Computed values

Calculations on MgPt2 (space group Cmcm) with DFT (r2SCAN) yield an ε2 at 3 eV excluding the intraband (Drude) term of 13 and an ε2 at 5 eV excluding the intraband (Drude) term of 5.6.
Calculations on Y3NiPt2Sn3 (space group P-62m) with DFT (r2SCAN) yield a product of resistivity and electron mean free path along the least favourable axis of 41.4 ×10⁻¹⁶ Ω m².
Calculations on SrAu2ZnAl (space group I-4m2) with DFT (r2SCAN) yield a shortest Au–Al distance of 2.60 Å, a shortest Au–Zn distance of 2.60 Å and a shortest Sr–Au distance of 3.38 Å.
With hybrid DFT (HSE06), we obtain for Cs2NaRhI6 (space group Fm-3m) a calculated lowest direct bandgap of 1.45 eV, a bandgap calculated with spin–orbit coupling (SOC) of 1.25 eV and a calculated minimum vertical band gap in the presence of SOC of 1.40 eV.
With r2SCAN+rVV10, we obtain for C5H11N3S (space group P21/c) a hole effective mass at 2 degrees from the crystallographic a direction of 1.8 m₀, a hole mass along the b-axis of 20 m₀ and an effective hole mass along a direction tilted 2° from the normal to the a–b plane of 37 m₀.
With r2SCAN+rVV10, we obtain for Y3SnSe2 (space group Immm) a compression modulus of 72 GPa.
Calculations on C12H24N3O12Tb (space group R3) with r2SCAN+rVV10 yield a Pugh's ductility index (B/G) of 1.69, a longitudinal elastic wave velocity (vl) of 4.09 km/s, a speed of sound (transverse waves) of 2.35 km/s, an average speed of sound of 2.61 km/s, a ΘD of 383 K and a lower limit of lattice thermal conductivity of 1.2 W/m·K.
With r2SCAN+rVV10, we obtain for BaPdSb (space group P63/mmc) a zz component of the Ba electric-field-gradient tensor in its principal axis system of -5.66 ×10²¹ V/m², an EFG asymmetry (Ba) of 0.00, a Ba NQCC (absolute value) of 32.3 MHz, a highest-frequency Ba NQR line of 16.2 MHz, a zz component of the Pd electric-field-gradient tensor in its principal axis system of 3.86 ×10²¹ V/m² and an EFG asymmetry (Pd) of 0.00.
Calculations on Hf3NiPt2Zn3 (space group P-62m) with DFT (r2SCAN) yield an average Hf Bader charge of 1.76 e, an average Ni Bader charge of -0.92 e, an average Pt Bader charge of -2.01 e and an average Zn Bader charge of -0.11 e.
Calculations on Rb2Cu(H2P2O7)2·2H2O (space group P-1) with r2SCAN+U yield a μ_0M_s of 0.031 T.
Calculations on Y3Cu2Sn4 (space group C2/m) with DFT (r2SCAN) (remark: metallic, and in good metals electrons carry most of the heat) yield a Pugh's ductility index (B/G) of 2.02, a longitudinal elastic wave velocity (vl) of 4.32 km/s, a speed of sound (transverse waves) of 2.36 km/s, an average speed of sound of 2.63 km/s, a ΘD of 275 K and a lower limit of lattice thermal conductivity of 0.62 W/m·K.
Calculations on GaAl2(PO4)3 (space group C2) with DFT (r2SCAN) yield an elastic stiffness constant C44 of 42.6 GPa, an elastic stiffness constant C55 of 41.2 GPa, an elastic stiffness constant C66 of 24.9 GPa, an elastic stiffness constant C15 of -8.9 GPa, an elastic stiffness constant C25 of 11.9 GPa and an elastic stiffness constant C35 of -0.6 GPa.